Simulation summary

Q: What does r2SCAN meta-GGA give for Au1 Ga2 Ge1 Sr1 in Imm2, No. 44?
A: The 450 nm reflectance is 49 %, the 550 nm reflectance is 52 %, the 633 nm reflectance is 60 % and the 650 nm reflectance is 61 %.

Q: What does r2SCAN meta-GGA give for Mg1 Sc1 Zr1 in P4/nmm, No. 129?
A: The 450 nm reflectance is 56 %, the 550 nm reflectance is 60 %, the 633 nm reflectance is 59 % and the 650 nm reflectance is 59 %.

Q: What does r2SCAN meta-GGA give for Cu1 Mg8 Pt2 in C2/m, No. 12?
A: The 450 nm reflectance is 71 %, the 550 nm reflectance is 77 %, the 633 nm reflectance is 78 % and the 650 nm reflectance is 78 %.

Q: What does r2SCAN+rVV10 give for YAuSnTe3 in Cmcm?
A: The 450 nm reflectance is 55 %, the 550 nm reflectance is 52 %, the 633 nm reflectance is 49 % and the 650 nm reflectance is 49 %.

Q: What does r2SCAN meta-GGA give for C1 Ge6 Zr10 in P3̄1m, No. 162?
A: The 450 nm reflectance is 47 %, the 550 nm reflectance is 47 %, the 633 nm reflectance is 47 % and the 650 nm reflectance is 46 %.

Task: estimate the r2SCAN meta-GGA result for La4Ni2Zn3 in C2/m.
Answer: 450 nm reflectance 58 %, 550 nm reflectance 58 %, 633 nm reflectance 59 % and 650 nm reflectance 59 %

Q: What does r2SCAN meta-GGA give for Y3NiPd in C2/m?
A: The 450 nm reflectance is 51 %, the 550 nm reflectance is 56 %, the 633 nm reflectance is 55 % and the 650 nm reflectance is 56 %.

Task: estimate the r2SCAN+rVV10 result for Cs2 Ge1 Na1 Sb2 in Ibam, No. 72.
Answer: 450 nm reflectance 34 %, 550 nm reflectance 33 %, 633 nm reflectance 30 % and 650 nm reflectance 28 %

Q: What does r2SCAN+rVV10 give for MnSe2 in Cmce?
A: The 450 nm reflectance is 46 %, the 550 nm reflectance is 41 %, the 633 nm reflectance is 43 % and the 650 nm reflectance is 43 %.

Q: What does r2SCAN meta-GGA give for TiNbZnSn in Pmmm?
A: The 450 nm reflectance is 46 %, the 550 nm reflectance is 48 %, the 633 nm reflectance is 50 % and the 650 nm reflectance is 51 %.

Q: What does r2SCAN+rVV10 give for Ba1 Ni1 Sb2 in Cmcm, No. 63?
A: The 450 nm reflectance is 42 %, the 550 nm reflectance is 44 %, the 633 nm reflectance is 48 % and the 650 nm reflectance is 50 %.

Task: estimate the r2SCAN meta-GGA result for Ge2 Ir1 Ru1 in Pmc2₁, No. 26.
Answer: 450 nm reflectance 48 %, 550 nm reflectance 45 %, 633 nm reflectance 45 % and 650 nm reflectance 45 %

Q: What does r2SCAN meta-GGA give for As3 Se1 Zr2 in P4mm, No. 99?
A: The 450 nm reflectance is 50 %, the 550 nm reflectance is 54 %, the 633 nm reflectance is 50 % and the 650 nm reflectance is 51 %.

Task: estimate the r2SCAN meta-GGA result for Al8 Au4 Si1 Y1 in I4/mmm, No. 139.
Answer: 450 nm reflectance 46 %, 550 nm reflectance 43 %, 633 nm reflectance 47 % and 650 nm reflectance 48 %

Q: What does r2SCAN meta-GGA give for Ag4 Pd1 Pt2 in R3̄m, No. 166?
A: The 450 nm reflectance is 56 %, the 550 nm reflectance is 59 %, the 633 nm reflectance is 62 % and the 650 nm reflectance is 63 %.

Task: estimate the r2SCAN meta-GGA result for In1 Mg2 Sn1 Sr1 in I4mm, No. 107.
Answer: 450 nm reflectance 45 %, 550 nm reflectance 53 %, 633 nm reflectance 58 % and 650 nm reflectance 57 %